Task: estimate the LAK on r2SCAN geometries result for an In atom (neighbours O at 2.11, 2.11, 2.12, 2.18 and 2.19 Å; nearest metal In at 3.24 Å; 2.35 Å from the defect) at an O vacancy (charge +2; the missing O was bonded to 3 In; nearest metals In at 2.2 Å, In at 2.3 Å, In at 2.4 Å, In at 3.1 Å and In at 3.2 Å) in am-In₂O₃ (remark: such values missed their lab check, which had only other elements; a learned potential made the glass).
Answer: ¹¹⁵In C_Q 209 MHz and EFG asymmetry parameter η 0.59

Q: What does HSE06 on r2SCAN geometries give for an O atom (bonded to 3 In and 1 Zn; 3.62 Å from the defect) at an O vacancy with one H 3.5 Å away (charge -1; as H on metal; the missing O was bonded to 1 In, 1 Ga and 1 Zn; the metals nearest to the vacant site are Zn at 1.7 Å, In at 1.9 Å, In at 2.4 Å, Zn at 3.3 Å and In at 3.4 Å) in amorphous oxide with a metal composition of In:Ga:Zn = 2:1:2 (remark: such values missed their lab check; a learned potential made the glass; it may ionize in a larger cell; metals trap two of the electrons, and in HSE06 such forms are almost never as stable as charge +1; the sign means little, as η is near 1)?
A: The ¹⁷O C_Q is 2.23 MHz.

Task: estimate the HSEsol result for La on Al's site in alpha-Al2O3 (space group R-3c) (in its lowest form at each charge) (remark: the supercell may bias an open shell's anisotropy; not checked against measurements).
Answer: linear strain dependence of the formation energy under in-plane biaxial tension on (001), defect charge +1, Fermi level pinned at the valence band edge -480 meV/%, lowest slope of formation energy vs. tensile strain among defect orientations, uniaxial stress along [100], charge +1, Fermi level at the valence band maximum -199 meV/% and maximum strain derivative of the defect formation energy over orientations, uniaxial tension along [100], charge state +1, Fermi level at the VBM -148 meV/%

Task: estimate the HSE06-D3//r2SCAN+rVV10 result for AlEt3 adsorbed on fluorinated rutile TiO2(110), with 5.2 terminal F and 5.2 bridging F per nm² (molecular adsorption, coverage 0.87 nm⁻²) (remark: not checked against measurements; the program warned about an electronic state; the gap nearly closes, so it's sensitive to the cell and method; depends on the slab's thickness; counts from the monomer, though the vapour can be largely dimers; the surface is metastable, as it has a lower form; at best metastable, as a reacted form is lower in r2SCAN+rVV10).
Answer: E_ad (negative values indicate attraction to the surface) -0.60 eV

Task: estimate the harmonic transition-state theory on optB88-vdW//rev-vdW-DF2 result for the H-transfer step from adsorbed CH₃CH₂I to the Pt(111) surface, CH₃CH₂I* → CH₂CH₂I* + H* (remark: the same calculation in rev-vdW-DF2 missed its lab check on barriers; further bonds break past the saddle).
Answer: log10 of the forward rate constant in s⁻¹ at 200 °C 10.6, log10 of the forward rate constant in s⁻¹ at 300 °C 11.0, log10 of the forward rate constant in s⁻¹ at 400 °C 11.2, 300 °C reverse rate constant per site at unit coverages, log10(k/s⁻¹) 11.4 and base-10 logarithm of the reactive sticking coefficient at 300 °C 0.0

Task: estimate the transition-state theory on rev-vdW-DF2//r2SCAN+rVV10 result for the ligand transfer F* + AlCl(CH3)2 → CH3* + AlFCl(CH3), which hands CH3 to a top Ga atom (originally bonded to 3 N and 3 F) on GaN (0001) slab carrying 0.75 F per top Ga (surface unit cell of 1.40 nm²) (remark: r2SCAN+rVV10 missed its lab check on barriers; a barrierless path may exist; a bond has opened before the start, over an unknown barrier; other bonds change too; the polar slab has an unscreened field; the products lie above the transition state).
Answer: log10(k/s⁻¹) from the adsorbed state at 150 °C 10.3, log10(k/s⁻¹) from the adsorbed state at 250 °C 10.7 and log10(k/s⁻¹) from the adsorbed state at 350 °C 11.0

Task: estimate the HSE result for hydrogen interstitial close to the amorphous La₂O₃/amorphous SiO₂ interface (1.6 Å from interface 1 in a-La₂O₃, coordinated by 1 La and 1 O in the +1 charge state and by 3 La in the -1 charge state) (remark: one site in one model; the H stays a proton, with its electrons on the stack's own atoms; not converged with the cell's size; its depth differs with its charge; this method missed its lab check).
Answer: disproportionation energy U_eff for 2 D^q → D^(q+1) + D^(q−1), q = 0 -3.18 eV

Q: What does DD-PBE0 on HSE06 geometries give for a Zn–Te defect pair (ZnSi–TeSi) in diamond cubic Si (space group Fd3̄m) (charge +1, spin 1/2, about Cs symmetry, nucleus: Te with 3 Si at 2.58 to 2.59 Å and 1 Zn at 2.69 Å, part of the defect, 3.94 Å from the atom with the most spin) (remark: probably depends on the cell's size; the isotropic part lacks core polarization)?
A: The isotropic hyperfine constant a_iso of tellurium-125 is 36.4 MHz and the anisotropic ¹²⁵Te hyperfine constant b (A∥ = a + 2b) is -6.46 MHz.